Within PBEsol ΔSCF on r2SCAN+rVV10 geometries, a Ga atom (in C4H12GaN2; bonded to 2 N, and to 2 O of the surface) of the adsorbed product of the step O-H* + Ga(NMe2)3 → O-Ga(NMe2)2* + HNMe2 on hydroxylated wz-ZnO(0001) (5.6 μ-OH nm⁻²) (0.92 nm⁻² coverage) (remark: its lab check passed, but had no case like this; the slab has an unscreened polarization field; the slab's own field lowers the top's lines by roughly 0.2 eV against the substrate's; its calibration, in a metal, may not carry over; the product may have lower forms) is found to have a core-level Ga 2p3/2 binding energy (from the vacuum level of the adsorbate-free surface, calibrated to one measured line) of 1119.58 eV.
Within r2SCAN+rVV10, a bilayer of α-In2Se3-type In2Te3 (fourfold side down) sliding from AbBcA BcCaB to AbBcA CaAbC stacking (sites lettered from the bottom, anions in capitals) (remark: not checked against measurements; rough, as the gap is nearly or fully closed; a layer's own planes slip at some shifts, so it may keep its form only by symmetry) is found to have a change in the electrostatic potential step (vacuum above minus below) of 15.9 mV, a switchable 2D polarization (half the magnitude of the change in the vertical dipole per area) of 0.071 pC/m, an interlayer binding energy (in AbBcA BcCaB stacking) of 15.93 meV/Å² and a peak interlayer shear stress (out of AbBcA BcCaB stacking) of 352 MPa.
AlH(CH₃)₂* dissociation to Al(CH₃)₂* and H* on the Al/Rh-terminated RhAl(110) surface at a preadsorbed Al coverage of 15.8 nm⁻² (lateral cell area: 1.01 nm²) was studied in RPBE//rev-vdW-DF2 (remark: the surface itself rearranges), where its activation barrier from the adsorbed reactant equals 0.31 eV, its reverse activation barrier from the separately adsorbed products equals 0.11 eV and its energy of the transition state relative to the gas-phase reactant equals -0.53 eV.
Within PBEsol ΔSCF on r2SCAN+rVV10 geometries, a Ni atom (in C3NiO3; bonded to 3 C, and to O of the surface) of the adsorbed product of the step Ni(CO)4 → Ni(CO)3* + CO on hydroxylated α-Al₂O₃(0001) surface with 15.3 bridging OH groups per nm² (0.73 nm⁻² coverage) (remark: its lab check passed, but had no case like this; its calibration, in a metal, may not carry over; the product may have lower forms; less sure for a transition metal in a compound) is found to have a core-level Ni 2p3/2 binding energy (from the vacuum level of the adsorbate-free surface, calibrated to one measured line) of 859.22 eV.